{"compound": "Be3As2", "space_group": "P42/nmc", "system": "temperature: 300", "method": "Boltzmann equation in PET-MAD, on a structure that the potential relaxed and DFT didn't", "mean lattice thermal conductivity at 300 K by the Boltzmann equation in a learned potential [W/(m K)]": 11.08, "lattice thermal conductivity in its best direction at 300 K by the Boltzmann equation in a learned potential [W/(m K)]": 14.30, "lattice thermal conductivity in its worst direction at 300 K by the Boltzmann equation in a learned potential [W/(m K)]": 4.63, "ratio of the best direction's lattice thermal conductivity to the worst's at 300 K by the Boltzmann equation in a learned potential": 3.09, "mean lattice thermal conductivity with one isotope of each element at 300 K by the Boltzmann equation in a learned potential [W/(m K)]": 11.08, "mean width of the phonons, as a share of their frequency, at 300 K by the Boltzmann equation in a learned potential [%]": 1.7}
{"compound": "ordered CdIn0.5Al0.5S2", "space_group": "I-42m", "method": "HSE06", "theoretical least direct gap [eV]": 2.48, "density [g/cm³]": 4.06, "energy above competing phases [meV/atom]": 109}
{"compound": "Li2MgIn", "space_group": "Fm-3m", "method": "r²SCAN", "volume [Å³ per atom]": 18.6}
{"compound": "Li2BeSiS4", "space_group": "I-42m", "method": "r²SCAN", "volume [Å³ per atom]": 17.6}